Task: estimate the DFT-HSE06 result for C on O's site next to Sn on Hf's site in monoclinic HfO2 (space group P21/c) (on the O site with 3 Hf neighbours at a mean 2.08 Å, net spin 1 μB at charge +1 and 2 μB at charge 0) (remark: one charge is never the lowest (negative U); the spin is unsure; other motions may carry the capture; one vibration describes it poorly; the host also self-traps holes; from an extrapolated curve; such barriers missed their lab check, and real ones can be far lower).
Answer: Marcus capture barrier (hole capture at charge 0) 0.00 eV

Q: What does HISS give for the beryllium–vacancy pair (VC–BeC) in diamond (carbon) (spin-polarized, total moment 2 μB at charge state -2 and 1 μB at charge state -3) (remark: an unsure charge correction; such barriers missed their lab check, and real ones can be far lower)?
A: The Marcus capture barrier (electron capture at charge -2) is 0.21 eV.

Task: estimate the DD-r2SCAN result for nitrogen in an interstitial position neighboring a tin substitutional (N_i–Sn_Si) in diamond cubic silicon (spin-polarized, total moment 0 μB at charge state +1 and 1 μB at charge state 0) (remark: such barriers missed their lab check, and real ones can be far lower).
Answer: Marcus capture barrier (electron capture at charge +1) 0.54 eV, classical capture barrier from the configuration-coordinate curves (hole capture at charge 0) 0.64 eV and Marcus capture barrier (hole capture at charge 0) 0.47 eV

Q: What does DFT-r2SCAN give for Ag on Ga's site in zinc-blende GaP (space group F-43m) (net spin 2 μB at charge 0 and 1 μB at charge -1) (remark: the spin is unsure; such barriers missed their lab check, and real ones can be far lower)?
A: The Marcus capture barrier (hole capture at charge -1) is 0.16 eV.